Compound; Space group; Case; Theory; N(E) within ~0.2 eV of E_F [states/eV per atom]
CdSiAsCl; P3m1; lattice parameters set to CdSiSbCl values; LAK; 0.231